[DFT (r2SCAN)] La2NiPt3Ge4 (P-4m2): formation energy = -0.95 eV/atom
[DFT (r2SCAN)] In2HfF6 (P-3m1): calculated band gap = 1.29 eV